Simulation summary

Crystal; Space group; Method; D(E) averaged from about 0.2 eV below to about 0.2 eV above EF [states/eV per atom]
RuRh₂In₃; P4/mmm, #123; GGA-PBEsol; 0.362